Simulation summary

compound  case  method  remark  lowest segregation energy relative to the same kind of site in bulk TiSi2 (negative if bound) [eV]
Mo occupying Si sites at the (113) twin plane in C54 TiSi2  1.4 solute atoms per nm², axes named a < b < c  DFT (r2SCAN)  not checked against measurements  -1.92